PET-OMat-S+D3(BJ) (machine-learned potential) run on ordered In0.25Al0.25Ga0.5Te0.25Se0.75 in #8 finished: bulk modulus K = 23 GPa
PET-OMat-S (machine-learned potential) run on Ga2MnReSi2 in #74 finished: bulk modulus K = 168 GPa